Q: What does ωB97M-V on a saddle from the learned potential OrbMol-v2 give for the gas-phase abstraction SiH(N(CH3)2)3 + O → Si(N(CH3)2)3 + OH (remark: not checked against measurements; DFT didn't confirm this saddle)?
A: The electronic energy of the transition state with respect to the separated reactants, triplet pathway is -12.0 kJ/mol.

Q: What does G0W0@ωB97X-D3(BJ)//ωB97X-D3(BJ) give for gaseous GeHEt3 (name: triethylgermane)?
A: The IE of occupied level 7, numbered from the top with degenerate levels merged is 13.9 eV, the IE of occupied level 8, numbered from the top with degenerate levels merged is 14.5 eV, the IE of occupied level 9, numbered from the top with degenerate levels merged is 15.0 eV, the IE of occupied level 10, numbered from the top with degenerate levels merged is 15.5 eV, the IE of occupied level 11, numbered from the top with degenerate levels merged is 16.6 eV and the IE of occupied level 12, numbered from the top with degenerate levels merged is 20.0 eV.

Task: estimate the r2SCAN-D4//ωB97X-D3(BJ) result for the reactant complex of the gas-phase oxygen transfer Rh(MeCp) + N2O → RhO(MeCp) + N2 (triplet) (remark: not checked against measurements).
Answer: enthalpy relative to the separated reactants at 298 K -109.2 kJ/mol

Task: estimate the B3LYP-D4/C-PCM with 12 explicit outer waters result for the neutral complex [ScCl$_{2}$(OH)(H$_{2}$O)$_{3}$] in water (octahedral, singlet) (remark: a species may have a lower form).
Answer: average scandium–chlorine bond length 2.486 Å, mean Sc–O(hydroxido) bond length 2.009 Å, mean Sc–O(H2O) bond length 2.216 Å, number of hydrogen bonds donated to outer-sphere water molecules 7 and n$_{HB}$ accepted from outer-shell waters 5

Task: estimate the r²SCAN result for a Zn atom (bonded to 4 O at 1.97 to 2.06 Å) in amorphous Ga-Zn oxide (Ga:Zn = 5:1) (defect-free, quenched sample 3) (remark: such values missed their lab check; a learned potential made the glass).
Answer: ⁶⁷Zn NMR quadrupolar coupling parameter C_Q -17.5 MHz and η (EFG) 0.56

Q: What does HSE give for a Si vacancy with added H near the interface of SiO2 on 4H-SiC(11-20) (2.3 Å into the 4H-SiC from interface 1) (remark: one site in one model)?
A: The net spin magnetic moment in charge state -1 is 2 Bohr magnetons, the length of the shortest bond formed by the H atom, with C, charge state -1 is 1.097 Å, the IAO charge of the H atom, charge state -1 is 0.21 e and the maximum Hirshfeld spin moment on a single atom (C), charge state -1 is 0.52 Bohr magnetons.

Q: What does r²SCAN give for an O atom (bonded to 3 In and 1 Ga; 2.92 Å from the defect) at an O vacancy (charge 0; the missing O was bonded to 4 In; nearest metals In at 1.7 Å, In at 2.3 Å, In at 2.6 Å, In at 2.7 Å and Ga at 2.9 Å) in amorphous In-Ga oxide (In:Ga = 3:1) (remark: such values missed their lab check; a learned potential made the glass; it may ionize in a larger cell)?
A: The electric quadrupole coupling constant C_Q of the O-17 nucleus is 2.70 MHz and the η (EFG) is 0.77.

Task: estimate the r²SCAN result for α-Ga2O3 (R-3c) with Hf on 6.25% of the Ga sites (2.6×10²¹ cm⁻³) (periodic array of neutral dopants, at the undoped r2SCAN lattice, site symmetry 3) (remark: not checked against measurements).
Answer: average distance from Hf to its nearest neighbors 2.053 Å, min. NN distance of Hf 1.986 Å, longest bond distance from Hf to its first coordination shell 2.120 Å, deviation of the hafnium position from the ideal site 0.02 Å and mean nearest-neighbour distance at the substitution site in the pristine host 1.999 Å

Q: What does LDA on r2SCAN+rVV10 geometries give for a free-standing (100) film of 6 cation layers cut from β (C2/m) Ga2O3 (indexed on a 12.2 × 3.0 × 5.8 Å cell, 2×1 cell, bare, doped with 2 Zn for Ga and 1 O vacancy per 35 Å² cell, dopants in the second cation layer) (remark: not checked against measurements)?
A: The solution energy (taking up wurtzite ZnO and giving off β-Ga2O3) is 0.809 eV per Zn and the vacuum-level offset of the doped film minus that of the undoped film (dopant-side face relative to the opposite face) is -0.09 eV.

Q: What does HSE06 ΔSCF on r2SCAN+rVV10 geometries give for a Cl atom (in AlCl2; bonded to Al, and to Zr of the surface; accepting an H bond from O) of the adsorbed product of the step O-H* + AlCl3 → O-AlCl2* + HCl on OH-terminated m-ZrO$_{2}$(001) (7.5 bridging OH nm⁻²) (coverage 0.93 per nm²) (remark: its lab check passed, but had no case like this; the product may have lower forms)?
A: The binding energy E$_{b}$ of the chlorine 2p3/2 level with respect to the vacuum level of the surface without adsorbates (calibrated to one measured line) is 203.59 eV.

Task: estimate the r2SCAN ΔSCF on r2SCAN+rVV10 geometries result for a C atom (in a molecule with no bond to the surface; bonded to 3 H and C) of intact adsorbed (1,5-cyclooctadiene)(ethylcyclopentadienyl)iridium on α-cristobalite SiO2(101) with 4.9 single silanols per nm² (coverage 0.61 per nm²) (remark: not checked against measurements).
Answer: core-level C 1s binding-energy shift (relative to C bonded to 3 H and C in gaseous Ir(EtCp)(cod)) 0.10 eV, initial-state part of the C 1s shift (relative to C bonded to 3 H and C in gaseous Ir(EtCp)(cod)) 0.52 eV and final-state (screening) part of the C 1s shift (relative to C bonded to 3 H and C in gaseous Ir(EtCp)(cod)) -0.42 eV

Task: estimate the r²SCAN result for a Ga atom (bonded to 5 O at 1.85 to 2.02 Å) in gallium zinc oxide (amorphous, 1 Ga per 1 Zn) (defect-free, quenched sample 6) (remark: such values missed their lab check; a learned potential made the glass).
Answer: ⁷¹Ga C_Q -2.2 MHz and η (EFG) 0.81

Q: What does HSE06-D3(BJ)//r2SCAN+rVV10 give for the reaction O-H* + WF6 → O-WF5* + HF (first ligand exchange) on β-Si$_{3}$N$_{4}$(0001) surface with 6.0 OH/nm² and 6.0 NH/nm² (1.50 nm² cell) (remark: not checked against measurements)?
A: The reaction energy with reactants and products at infinite separation is -0.27 eV, the final-state energy with the by-product desorbed, referenced to the isolated reactants (best site found) is -0.34 eV, the energy change on going from infinitely separated reactants to surface-bound products, before any desorb is -0.34 eV and the volatile by-product desorption energy is 0.07 eV.

Task: estimate the harmonic transition-state theory on optB88-vdW//rev-vdW-DF2 result for decomposition of surface-bound CN into carbon and N adatoms on Ir(100) (remark: the same calculation in rev-vdW-DF2 missed its lab check on barriers).
Answer: log10 k$_{fwd}$ (s⁻¹) at 200 °C -2.6, log10 k$_{fwd}$ (s⁻¹) at 300 °C 0.1, log10 k$_{fwd}$ (s⁻¹) at 400 °C 2.0 and lg(k$_{rev}$/s⁻¹) at 300 °C, site-normalised, unit coverages -0.2

Task: estimate the r²SCAN result for an O atom (bonded to 1 Ga and 2 Zn; 2.77 Å from the defect) at an O vacancy (charge +2; the missing O was bonded to 1 Ga and 2 Zn; nearest metals Zn at 2.3 Å, Zn at 2.4 Å, Ga at 2.5 Å, Zn at 2.9 Å and Ga at 3.0 Å) in amorphous oxide with a metal composition of In:Ga:Zn = 1:3:6 (remark: not checked against measurements; a learned potential made the glass; without the cell's charged background, about 0.2 eV higher per unit of positive charge; with the core hole its sign may differ).
Answer: initial-state O 1s core-level binding energy shift relative to the O average in the defect-free film -0.04 eV and O 1s binding energy shift without final-state effects, relative to the same atom in the absence of the defect 0.17 eV

Q: What does transition-state theory with Eckart tunneling on CCSD(T)//ωB97X-D3(BJ) give for the gas-phase reaction SiCl(CH$_{3}$)$_{3}$ + CH$_{3}$SH → SiCl(CH$_{3}$)$_{2}$(SCH$_{3}$) + CH$_{4}$ (remark: the same calculation in ωB97M-V missed its lab check on rates)?
A: The log₁₀ of the second-order rate constant (cm³ molecule⁻¹ s⁻¹) in the infinite-pressure limit at 100 °C is -45.7, the log₁₀ of the second-order rate constant (cm³ molecule⁻¹ s⁻¹) in the infinite-pressure limit at 200 °C is -39.1, the log₁₀ of the second-order rate constant (cm³ molecule⁻¹ s⁻¹) in the infinite-pressure limit at 300 °C is -34.8 and the log₁₀ of the second-order rate constant (cm³ molecule⁻¹ s⁻¹) in the infinite-pressure limit at 400 °C is -31.8.